DFT (r2SCAN) predicts that Zn-site-doped InGaZnO4 (R3m, Ti/(Ti + Zn) = 6.25 at.%, N_Ti = 7.7×10²⁰ cm⁻³) (crystal with Ga and Zn in separate layers, periodic array of neutral dopants, at the undoped r2SCAN lattice, no spin-orbit coupling) (remark: not checked against measurements) has a mean energy of the lowest Ti d level in the conduction band (above the valence band edge) of 3.50 eV, a bottom of the lowest Ti d level in the conduction band (above the valence band edge) of 3.41 eV, a top of the lowest Ti d level in the conduction band (above the valence band edge) of 3.54 eV, a filling of the lowest Ti d level in the conduction band of 0.0 % and a share on Ti of the lowest Ti d level in the conduction band of 69 %.
PBEsol on HSE06 geometries predicts that N on O's site in beta-Ga2O3 (space group C2/m) (charge +2, spin 1/2, on the O site with 3 Ga at a mean 1.91 Å, about C1 symmetry, nucleus: Ga with 3 O at 1.81 to 1.84 Å and 1 N at 1.95 Å, 1.95 Å from the atom with the most spin) (remark: the isotropic part lacks core polarization) has a ⁶⁹Ga isotropic hyperfine coupling of -75.3 MHz and a Ga-69 dipolar hyperfine constant A_dip (A∥ = A_iso + 2A_dip) of 3.26 MHz.
optB88-vdW//rev-vdW-DF2 predicts that the reaction H2* + Cl* → HCl* + H* on Si-terminated C49-TiSi2(021) (axes a < c < b) (remark: not checked against measurements) has a reaction energy at infinite separation of the adsorbed species of 0.91 eV.
PBEsol on r²SCAN+rVV10 geometries gives a free-standing (-111) film of 6 cation layers cut from monoclinic (P21/c) HfO2 (bare, doped with 2 Al for Hf and 1 O vacancy per 44 Å² cell, dopants in the middle layers) (remark: not checked against measurements) an Al incorporation energy with corundum as the source and monoclinic HfO2 as the sink of 1.470 eV per Al and a magnitude of the doping-induced change in the vacuum-level step of 0.06 eV.